crystal  symmetry  case  theory  remark  formation energy with Fermi level in mid gap [eV]
InAl2Sb3  Cc  antimony self-interstitial (Sb_i), in the growth that favours it most  r²SCAN+rVV10 with HSE06 band edges  further charges may be stable  3.18